First-principles data

Calculations on Ga4AlAsBi4 in Imm2 with GGA-PBEsol yield a calculated band gap of 0.00 eV.

With MACE-MPA-0 (machine-learned potential), we obtain for VWMn4 in P-3m1 a lowest optical phonon at the zone centre (negative if imaginary) of 65.24 cm⁻¹.

With r2SCAN+D3(BJ), we obtain for ZrPtS4 in P2/m (+0.5% uniaxial strain along [001]) a volume of 20.7 Å³ per atom.

With rVV10, we obtain for ZrTiSe6 in P-1 a volume of 23.6 Å³ per atom.

With HSE06+D3(BJ), we obtain for Zr4S2Se5Te in P3m1 a density of states within about 0.4 eV of the Fermi level of 0.141 states/eV per atom.

Calculations on LaRhIn4Si2 in P4/mmm with PET-MAD-S 1.6 (machine-learned potential) yield an elastic constant C44 of 32.76 GPa, a Poisson's ratio (Hill average) of 0.347, a longitudinal speed of sound in a polycrystal of 4.099 km/s, a transverse speed of sound in a polycrystal of 1.985 km/s and an elastic Debye temperature of 237.4 K.

With MACE-MPA-0 (machine-learned potential), we obtain for YGeSi in Cmcm a formation energy of -0.59 eV per atom.

Calculations on C4H12F4O2Se2Sn2 in P-1 (+1.2% axial strain in the [100] direction) with r2SCAN+D3(BJ) (remark: doubtful) yield a mean electron effective mass of 2.05 electron masses.